Computed values

C4H4TlI3N2 [P-1]
functional: r²SCAN+rVV10
calculated direct gap Eg,dir: 2.145 eV

bismuth diselenide [C2/m]
functional: GLLB-SC
calculated direct gap Eg,dir: 1.468 eV

Cd₂S₃Sn [P3̄m1]
functional: revTPSS
calculated direct gap Eg,dir: 0.953 eV

InGaP2 [P3m1], +3% biaxial strain in the (0001) plane
functional: GLLB-SC
calculated direct gap Eg,dir: 0.756 eV
experimental value: unstrained Ga0.5In0.5P (alloy, F-43m): band gap 1.92 eV (298 K, totally disordered alloy, near 1:1 Ga:In)

As₂Ba₃BiNa₃ [P6̄2m], at 4.5 GPa
functional: GW (G0W0 from HSE06)
calculated direct gap Eg,dir: 1.610 eV

AlGaSe3 [Pmm2]
functional: HSE03
calculated direct gap Eg,dir: 1.694 eV

MgSiO3 post-perovskite [Cmcm], -1.2% uniaxial strain along [100]
functional: AK13
calculated direct gap Eg,dir: 6.676 eV
experimental value: unstrained MgSiO3 (enstatite, Pbca): band gap 8.8 eV (300 K, normal-incidence specular reflectance)

AlAsS₄ [I4̄]
functional: HISS+SOC
calculated direct gap Eg,dir: 3.724 eV
arithmetic mean of the Voigt and Reuss shear moduli: 15.35 GPa
E_Hill: 37.61 GPa
C11: 42.40 GPa
C12: 0.49 GPa
C13: 22.53 GPa

Mg₂PbSeTe₂ [Cm]
functional: r²SCANh
calculated direct gap Eg,dir: 2.619 eV

Li3N [P6/mmm], +2% biaxial strain in the (0001) plane, other dimensions held
functional: GW (G0W0 from PBE)
calculated direct gap Eg,dir: 1.942 eV

Al5PSb4 [I-4], at 4.5 GPa
functional: r²SCANh
calculated direct gap Eg,dir: 2.192 eV

BiCaPSr₂ [P4/mmm]
functional: HSEsol
calculated direct gap Eg,dir: 0.243 eV